Calculated properties

formula, space group, system, method, theoretical E_gap [eV], expt.
SiO2 (silicon(IV) oxide), Pna21, -, HSE06@PBE, 7.43, "SiO2 (amorphous, fused silica): band gap 8.9 eV"
WMoSTe3, P3m1, -, rVV10, 0.34, -
ordered Ge0.5Si0.5O2, P21212, -, B3LYP, 5.05, -
In2GaSe3, C2/m, -3% biaxial strain in the (001) plane, HSE06@PBE, 1.63, -